Stillinger-Weber (force field) predicts that Cd2STe (space group P3m1) has a volume of 29.1 Å³/atom.
PET-OMat-S (machine-learned potential) predicts that InGaN$_2$ (space group P$\bar{4}$m2) has a formation energy of -0.19 eV/atom.
DFT-PBE predicts that Zn$_2$SSe (space group R3m) has a formation energy of -0.79 eV/atom.
PBE+D3(BJ) gives In$_2$BAs$_3$ (space group P3m1) a volume of 23.6 Å³/atom.